* CaF2-type nickel disilicide, (001) plane strained biaxially by +2%, remaining dimensions unchanged: r²SCAN+rVV10 basal-plane resistivity scaling figure of merit (ρ<sub>0λ</sub>) 13.52 10⁻¹⁶ Ω m², product of resistivity and electron mean free path along the c direction 14.20 10⁻¹⁶ Ω m², E(ε) − E(0) 11.04 meV per atom, mean biaxial stress (tension positive) 6.460 GPa
* YRu2Ga2B (space group P4/mmm): DFT-PBEsol basal-plane resistivity scaling figure of merit (ρ<sub>0λ</sub>) 21.09 10⁻¹⁶ Ω m², product of resistivity and electron mean free path along the c direction 23.97 10⁻¹⁶ Ω m², isotropic Poisson ratio (VRH) 0.252, longitudinal wave speed c<sub>L</sub> in a polycrystal 6.094 km/s, transverse sound velocity v<sub>t</sub> of the polycrystalline aggregate 3.511 km/s, Θ<sub>D</sub> (elastic) 467.3 K
* SnTa<sub>3</sub> (space group P4/mmm, No. 123): DFT-PBEsol basal-plane resistivity scaling figure of merit (ρ<sub>0λ</sub>) 13.90 10⁻¹⁶ Ω m², product of resistivity and electron mean free path along the c direction 8.895 10⁻¹⁶ Ω m²
* discandium carbide (Sc<sub>2</sub>C) (space group R-3m, No. 166): DFT-PBEsol basal-plane resistivity scaling figure of merit (ρ<sub>0λ</sub>) 12.99 10⁻¹⁶ Ω m², product of resistivity and electron mean free path along the c direction 84.43 10⁻¹⁶ Ω m²
* RhInTe<sub>2</sub> (space group R-3m, No. 166), at the lattice parameters of AuRhTe<sub>2</sub>: DFT-PBEsol basal-plane resistivity scaling figure of merit (ρ<sub>0λ</sub>) 16.51 10⁻¹⁶ Ω m², product of resistivity and electron mean free path along the c direction 33.60 10⁻¹⁶ Ω m²
* InHf<sub>2</sub>N (space group R-3m, No. 166): DFT-r2SCAN basal-plane resistivity scaling figure of merit (ρ<sub>0λ</sub>) 16.54 10⁻¹⁶ Ω m², product of resistivity and electron mean free path along the c direction 16.97 10⁻¹⁶ Ω m²
* LaZn2P2 (space group I4/mmm): DFT-PBEsol basal-plane resistivity scaling figure of merit (ρ<sub>0λ</sub>) 25.07 10⁻¹⁶ Ω m², product of resistivity and electron mean free path along the c direction 16.76 10⁻¹⁶ Ω m², isotropic Poisson ratio (VRH) 0.287, longitudinal wave speed c<sub>L</sub> in a polycrystal 4.911 km/s, transverse sound velocity v<sub>t</sub> of the polycrystalline aggregate 2.686 km/s, Θ<sub>D</sub> (elastic) 340.2 K
* Al<sub>2</sub>ZnHf (space group P4/mmm, No. 123): SG4 basal-plane resistivity scaling figure of merit (ρ<sub>0λ</sub>) 14.56 10⁻¹⁶ Ω m², product of resistivity and electron mean free path along the c direction 13.07 10⁻¹⁶ Ω m²